Computed values

- lone Mo adatom on an Mg-doped Mo(110) surface (1/4 of top-layer sites substituted): GGA-PBEsol (remark: not checked against measurements; the added element's arrangement is assumed) surface migration energy by the hopping mechanism, easiest direction 1.939 eV, activation energy for adatom exchange with a surface atom 1.861 eV
- Ti_1 on Ru(0001): RPBE (remark: the same calculation in r2SCAN+rVV10 missed its lab check on barriers) surface migration energy by the hopping mechanism, easiest direction 0.358 eV
- Pd_1 on Ta(110): RPBE (remark: the same calculation in r2SCAN+rVV10 missed its lab check on barriers) surface migration energy by the hopping mechanism, easiest direction 0.479 eV
- lone O adatom on Ti-terminated TiN(111) with nothing else adsorbed: rev-vdW-DF2 (remark: the same calculation in r2SCAN+rVV10 missed its lab check on barriers; the program warned about an electronic state) surface migration energy by the hopping mechanism, easiest direction 0.518 eV
- single Ru adatom on the Cu(100) surface whose outermost layer is one-quarter Ag: r²SCAN+rVV10 (remark: not checked against measurements; the adatom is metastable, as it's lower once it enters or rearranges the surface; the added element's arrangement is assumed) surface migration energy by the hopping mechanism, easiest direction 0.611 eV, activation energy for adatom exchange with a surface atom 0.421 eV
- C_1 on W(100): GGA-PBEsol (remark: the same calculation in r2SCAN+rVV10 missed its lab check on barriers) surface migration energy by the hopping mechanism, easiest direction 1.850 eV, E_d (hopping, second easiest direction) 2.115 eV
- a single Mo adatom on one layer of pseudomorphic Ru on Rh(111): GGA-PBEsol (remark: not checked against measurements; the added element's arrangement is assumed) surface migration energy by the hopping mechanism, easiest direction 0.504 eV
- lone ruthenium adatom on a pseudomorphic Cu monolayer film on Ir(111): RPBE (remark: not checked against measurements; the adatom is metastable, as it's lower once it enters or rearranges the surface; it may sink or react before it hops; it's partly embedded in the top layer; the added element's arrangement is assumed) surface migration energy by the hopping mechanism, easiest direction 0.395 eV, activation energy for adatom exchange with a surface atom 0.075 eV